Computed values

formula  case  method  remark  ΔE$_{f}$ (charge +1) [eV]  ΔE$_{f}$ (charge -1) [eV]
N on O's site in amorphous In-Ga-Zn oxide (In:Ga:Zn = 2:3:1)  at an O site originally bonded to Ga at 1.83 Å, Ga at 1.87 Å, In at 2.16 Å, Fermi level at the conduction band minimum, against ½N2 and ½O2  r²SCAN  a learned potential made the glass; not checked against measurements, and a related check on crystals missed; one site in one model  5.80  3.91